Simulation summary

formula	space group	functional	result	experimental value
CdSn2I6	C2/m	r2SCAN+rVV10	density 5.63 g cm⁻³; energy above the lowest-energy combination of other phases 9 meV atom⁻¹; crystal binding energy relative to isolated atoms 2.46 eV per atom	-
CuAu-I ordered InGaAs2	P-4m2	r2SCAN+rVV10	density 5.50 g cm⁻³; energy above the lowest-energy combination of other phases 23 meV atom⁻¹; crystal binding energy relative to isolated atoms 3.33 eV per atom	-
LaNiO2(O2)	P-1	r2SCAN+U	density 5.62 g cm⁻³; energy above the lowest-energy combination of other phases 169 meV atom⁻¹	-
Ba3SrBi3	R3c	r2SCAN+rVV10	density 6.51 g cm⁻³; energy above the lowest-energy combination of other phases 30 meV atom⁻¹; crystal binding energy relative to isolated atoms 3.47 eV per atom; Fermi-level density of states 0.98 per eV per atom	-
PtSiS	R3m	r2SCAN+D4	density 7.92 g cm⁻³; energy above the lowest-energy combination of other phases 220 meV atom⁻¹	-
Cs2Cu2TiSe4	P42/mcm	r2SCAN+rVV10	density 5.20 g cm⁻³; energy above the lowest-energy combination of other phases -61 meV atom⁻¹; crystal binding energy relative to isolated atoms 3.99 eV per atom	-
TeSe2	C2	r2SCAN+rVV10	density 5.48 g cm⁻³; energy above the lowest-energy combination of other phases -5 meV atom⁻¹; crystal binding energy relative to isolated atoms 2.65 eV per atom	-
GeTe	P213	r2SCAN+rVV10	density 6.08 g cm⁻³; crystal binding energy relative to isolated atoms 3.31 eV per atom	GeTe (R3m): density 6.2 g/cm³ (approximate), cohesive energy 589 kJ/mol (heats of formation)
Nb4CN3	P3m1	DFT (PBEsol)	density 8.32 g cm⁻³; energy above the lowest-energy combination of other phases 101 meV atom⁻¹; Fermi-level density of states 0.40 per eV per atom	-
SiOSe	I212121	r2SCAN+rVV10	density 3.37 g cm⁻³; energy above the lowest-energy combination of other phases 157 meV atom⁻¹; crystal binding energy relative to isolated atoms 5.08 eV per atom	-
ScNiGa2	Cmcm	r2SCAN meta-GGA	density 6.60 g cm⁻³; energy above the lowest-energy combination of other phases -44 meV atom⁻¹; crystal binding energy relative to isolated atoms 4.28 eV per atom; Fermi-level density of states 0.36 per eV per atom	-
Li3Pd2Be13	P-6m2	r2SCAN meta-GGA	density 3.37 g cm⁻³; energy above the lowest-energy combination of other phases 74 meV atom⁻¹; crystal binding energy relative to isolated atoms 3.60 eV per atom; Fermi-level density of states 0.31 per eV per atom	-
HgSe3	C2	r2SCAN+rVV10	density 6.88 g cm⁻³; energy above the lowest-energy combination of other phases 34 meV atom⁻¹; crystal binding energy relative to isolated atoms 2.31 eV per atom	-
Cr4SiB4	Immm	r2SCAN meta-GGA	density 6.02 g cm⁻³; energy above the lowest-energy combination of other phases 18 meV atom⁻¹; crystal binding energy relative to isolated atoms 5.19 eV per atom; Fermi-level density of states 0.34 per eV per atom	-
MgZn3O4	Pmn21	r2SCAN meta-GGA	density 5.00 g cm⁻³; energy above the lowest-energy combination of other phases 24 meV atom⁻¹; crystal binding energy relative to isolated atoms 4.13 eV per atom	-
RbZn2Sb2	Pnma	r2SCAN meta-GGA	density 5.41 g cm⁻³; energy above the lowest-energy combination of other phases 34 meV atom⁻¹; crystal binding energy relative to isolated atoms 2.07 eV per atom; Fermi-level density of states 0.37 per eV per atom	-
TmBiO3	R-3	r2SCAN meta-GGA	density 9.47 g cm⁻³; energy above the lowest-energy combination of other phases 67 meV atom⁻¹	-
KBa2CrNbReO9	P63/mmc	r2SCAN meta-GGA	density 6.73 g cm⁻³; energy above the lowest-energy combination of other phases 47 meV atom⁻¹; crystal binding energy relative to isolated atoms 5.83 eV per atom; Fermi-level density of states 0.19 per eV per atom	-
RbBaSr3MgSbTe4	P4/nmm	r2SCAN meta-GGA	density 4.47 g cm⁻³; energy above the lowest-energy combination of other phases 31 meV atom⁻¹; crystal binding energy relative to isolated atoms 3.62 eV per atom	-
AgMnSe2	R3m	r2SCAN meta-GGA	density 6.10 g cm⁻³; crystal binding energy relative to isolated atoms 3.30 eV per atom; Fermi-level density of states 0.401 per eV per atom	-
NO2F	Fmm2	r2SCAN+rVV10	density 2.07 g cm⁻³; energy above the lowest-energy combination of other phases -133 meV atom⁻¹; crystal binding energy relative to isolated atoms 3.37 eV per atom	NO2F (solid): density 1.92 g/cm³
CsNa2As4	P4/mmm	r2SCAN meta-GGA	density 4.56 g cm⁻³; energy above the lowest-energy combination of other phases 278 meV atom⁻¹; crystal binding energy relative to isolated atoms 2.29 eV per atom; Fermi-level density of states 0.29 per eV per atom	-
3R-TaS2	-	vdW-DF-cx	density 7.14 g cm⁻³; energy above the lowest-energy combination of other phases 0 meV atom⁻¹; Fermi-level density of states 0.78 per eV per atom	TaS2 (2s, P63/mmc): density 6.93 g/cm³ (x-ray)
NaLiCaPd2	Pnma	r2SCAN meta-GGA	density 4.58 g cm⁻³; crystal binding energy relative to isolated atoms 2.89 eV per atom; Fermi-level density of states 0.267 per eV per atom	-